{"formula": "tetragonal Ba3Al2Se6 (barium aluminum selenide)", "sg": "I4/mmm", "xc": "MACE-MPA-0 (machine-learned potential)", "elastic stiffness c44 [GPa]": 14.16, "νH": 0.305, "aggregate compressional wave velocity VP [km/s]": 3.722, "transverse elastic wave velocity in the polycrystal [km/s]": 1.973, "Debye temperature ΘD from the average sound velocity [K]": 211.6}
{"formula": "MgCuO2", "sg": "I4mm", "xc": "vdW-DF3-opt2", "elastic stiffness c44 [GPa]": -7.14}
{"formula": "rhombohedral Rh-Fe compound Rh4Fe", "sg": "R-3m", "xc": "PET-OMat-S (machine-learned potential)", "elastic stiffness c44 [GPa]": 100.7, "νH": 0.220, "aggregate compressional wave velocity VP [km/s]": 5.425, "transverse elastic wave velocity in the polycrystal [km/s]": 3.250, "Debye temperature ΘD from the average sound velocity [K]": 447.6}
{"formula": "hexagonal Sc-Ir-Cu-Al compound Sc3IrCu2Al3", "sg": "P-62m", "xc": "MACE-MPA-0 (machine-learned potential)", "elastic stiffness c44 [GPa]": 61.04, "νH": 0.298, "aggregate compressional wave velocity VP [km/s]": 5.057, "transverse elastic wave velocity in the polycrystal [km/s]": 2.711, "Debye temperature ΘD from the average sound velocity [K]": 348.9}
{"formula": "trigonal RaMgBiH (radium magnesium bismuth hydride)", "sg": "P3m1", "xc": "PET-MAD-S 1.6 (machine-learned potential)", "elastic stiffness c44 [GPa]": 15.47, "νH": 0.313, "aggregate compressional wave velocity VP [km/s]": 2.895, "transverse elastic wave velocity in the polycrystal [km/s]": 1.511, "Debye temperature ΘD from the average sound velocity [K]": 163.1}
{"formula": "rhombohedral In-La-Pd compound InLaPd2", "sg": "R-3m", "xc": "PET-MAD-S 1.6 (machine-learned potential)", "elastic stiffness c44 [GPa]": 21.53, "νH": 0.330, "aggregate compressional wave velocity VP [km/s]": 3.485, "transverse elastic wave velocity in the polycrystal [km/s]": 1.756, "Debye temperature ΘD from the average sound velocity [K]": 208.6}
{"formula": "hexagonal Ba-Pt-Cu compound BaPt3Cu2", "sg": "P6/mmm", "xc": "PET-OMAD-S (machine-learned potential)", "elastic stiffness c44 [GPa]": 57.25, "νH": 0.304, "aggregate compressional wave velocity VP [km/s]": 3.992, "transverse elastic wave velocity in the polycrystal [km/s]": 2.119, "Debye temperature ΘD from the average sound velocity [K]": 270.8}
{"formula": "rhombohedral Fe-Pt compound FePt3", "sg": "R-3m", "xc": "EAM (force field)", "elastic stiffness c44 [GPa]": 58.57, "νH": 0.376, "aggregate compressional wave velocity VP [km/s]": 4.177, "transverse elastic wave velocity in the polycrystal [km/s]": 1.863, "Debye temperature ΘD from the average sound velocity [K]": 260.2}
{"formula": "cubic Ir-Pb compound IrPb2", "sg": "Fm-3m", "xc": "r2SCAN", "elastic stiffness c44 [GPa]": 21.62, "νH": 0.371, "aggregate compressional wave velocity VP [km/s]": 3.112, "transverse elastic wave velocity in the polycrystal [km/s]": 1.411, "Debye temperature ΘD from the average sound velocity [K]": 163.3}
{"formula": "tetragonal Sc-Ir-Cu compound Sc4IrCu3", "sg": "P4/mmm", "xc": "MACE-MPA-0 (machine-learned potential)", "elastic stiffness c44 [GPa]": 52.19, "νH": 0.287, "aggregate compressional wave velocity VP [km/s]": 4.824, "transverse elastic wave velocity in the polycrystal [km/s]": 2.634, "Debye temperature ΘD from the average sound velocity [K]": 339.1}
{"formula": "trigonal B6PN3Sb2", "sg": "P3m1", "xc": "PET-OMat-S (machine-learned potential)", "elastic stiffness c44 [GPa]": 40.28, "νH": 0.337, "aggregate compressional wave velocity VP [km/s]": 6.196, "transverse elastic wave velocity in the polycrystal [km/s]": 3.075, "Debye temperature ΘD from the average sound velocity [K]": 464.9}
{"formula": "tetragonal Pd-Cu compound Pd5Cu4", "sg": "I4/mmm", "xc": "PET-MAD-S 1.6 (machine-learned potential)", "elastic stiffness c44 [GPa]": 81.38, "νH": 0.354, "aggregate compressional wave velocity VP [km/s]": 4.556, "transverse elastic wave velocity in the polycrystal [km/s]": 2.166, "Debye temperature ΘD from the average sound velocity [K]": 304.6}
{"formula": "rhombohedral Pd-Ag-Sn compound PdAgSn6", "sg": "R-3", "xc": "PET-OMat-S (machine-learned potential)", "elastic stiffness c44 [GPa]": 13.67, "νH": 0.382, "aggregate compressional wave velocity VP [km/s]": 3.061, "transverse elastic wave velocity in the polycrystal [km/s]": 1.337, "Debye temperature ΘD from the average sound velocity [K]": 152.4}
{"formula": "Ca4MgTe5", "sg": "R-3m", "xc": "PET-OMat-S+D3(BJ) (machine-learned potential)", "elastic stiffness c44 [GPa]": 33.91, "νH": 0.245, "aggregate compressional wave velocity VP [km/s]": 4.122, "transverse elastic wave velocity in the polycrystal [km/s]": 2.396, "Debye temperature ΘD from the average sound velocity [K]": 254.8}
{"formula": "rhombohedral LiUO3 (lithium uranium oxide)", "sg": "R-3c", "xc": "SevenNet-l3i5 (machine-learned potential)", "elastic stiffness c44 [GPa]": 58.52, "νH": 0.318, "aggregate compressional wave velocity VP [km/s]": 4.978, "transverse elastic wave velocity in the polycrystal [km/s]": 2.572, "Debye temperature ΘD from the average sound velocity [K]": 363.1}
{"formula": "tetragonal Ti-Nb-Cu compound Ti2Nb3Cu5", "sg": "P4/mmm", "xc": "PET-OMat-S (machine-learned potential)", "elastic stiffness c44 [GPa]": 80.11, "νH": 0.381}
{"formula": "tetragonal Cd2GeSiN4", "sg": "I-42m", "xc": "PET-OMat-S (machine-learned potential)", "elastic stiffness c44 [GPa]": 83.57, "νH": 0.292, "aggregate compressional wave velocity VP [km/s]": 6.379, "transverse elastic wave velocity in the polycrystal [km/s]": 3.457, "Debye temperature ΘD from the average sound velocity [K]": 491.1}
{"formula": "hexagonal Ir-Cu compound IrCu7", "sg": "P-6m2", "xc": "SevenNet-0 (machine-learned potential)", "elastic stiffness c44 [GPa]": 11.32, "νH": 0.397}
{"formula": "trigonal Nb-Ni-Rh-Al compound NbNi2Rh3Al2", "sg": "P3m1", "xc": "PET-OMat-S (machine-learned potential)", "elastic stiffness c44 [GPa]": 44.46, "νH": 0.368, "aggregate compressional wave velocity VP [km/s]": 5.483, "transverse elastic wave velocity in the polycrystal [km/s]": 2.503, "Debye temperature ΘD from the average sound velocity [K]": 346.7}
{"formula": "tetragonal CdHg3Te4 (cadmium mercury telluride)", "sg": "I-42m", "xc": "SevenNet-0 (machine-learned potential)", "elastic stiffness c44 [GPa]": 13.43, "νH": 0.373, "aggregate compressional wave velocity VP [km/s]": 2.576, "transverse elastic wave velocity in the polycrystal [km/s]": 1.160, "Debye temperature ΘD from the average sound velocity [K]": 117.0}
{"formula": "rhombohedral Co-Ag-Cu compound CoAgCu3", "sg": "R3m", "xc": "EAM (force field)", "elastic stiffness c44 [GPa]": 25.53, "νH": 0.384, "aggregate compressional wave velocity VP [km/s]": 4.230, "transverse elastic wave velocity in the polycrystal [km/s]": 1.837, "Debye temperature ΘD from the average sound velocity [K]": 262.1}
{"formula": "tetragonal V-Fe-Pt-Ni compound V2Fe2PtNi3", "sg": "I4mm", "xc": "PET-OMat-S (machine-learned potential)", "elastic stiffness c44 [GPa]": 122.9, "νH": 0.291, "aggregate compressional wave velocity VP [km/s]": 5.575, "transverse elastic wave velocity in the polycrystal [km/s]": 3.028, "Debye temperature ΘD from the average sound velocity [K]": 437.1}
{"formula": "RhCo3C", "sg": "Pm-3m", "case": "on the lattice of RhCo3N", "xc": "PBEsol", "elastic stiffness c44 [GPa]": 71.60, "maximum spin magnetic moment on a single atom [μB]": 1.262, "νH": 0.312, "aggregate compressional wave velocity VP [km/s]": 5.905, "transverse elastic wave velocity in the polycrystal [km/s]": 3.088, "Debye temperature ΘD from the average sound velocity [K]": 471.6}
{"formula": "AlTi4W5", "sg": "P4/mmm", "xc": "EAM (force field)", "remark": "doubtful: it relaxed to a cell whose proportions differ from the given one's by over 8%", "elastic stiffness c44 [GPa]": 114.2, "νH": 0.326, "aggregate compressional wave velocity VP [km/s]": 5.581, "transverse elastic wave velocity in the polycrystal [km/s]": 2.839, "Debye temperature ΘD from the average sound velocity [K]": 371.6}